DFT results

| compound | case | functional | remark | result |
|---|---|---|---|---|
| otherwise clean Si(001)-(2×1) with one subsurface P atom directly below the reaction site | reaction SiH2Cl* → SiHCl* + H* (decomposition of an adsorbed fragment; the group's H moves to a surface Si atom that is three or more bonds from its site, and its Si atom bonds to a surface Si atom that is two bonds from its site) at the two atoms of one dimer (Si-SiH2Cl and Si-Cl), 2.36 nm² surface cell | RPBE//r2SCAN+rVV10 | not checked against measurements; a bare dimer is flat rather than buckled in some state; its electronic state is in doubt | reaction energy -0.08 eV; reaction energy (to the product, at the best site found) -1.01 eV |
| a-TiO2 (4.1 OH/nm²) | reaction O-H* + Hf(MeCp)2Me2 → O-Hf(MeCp)Me2* + MeCpH (Hf(MeCp)2Me2 = dimethylbis(methylcyclopentadienyl)hafnium), 1.46 nm² supercell | rev-vdW-DF2//r2SCAN+rVV10 | r2SCAN+rVV10 missed its lab check on barriers; one patch of a glass that a learned potential made | activation barrier (from the adsorbed state) 1.05 eV; transition-state energy (relative to the separated reactants) 0.01 eV |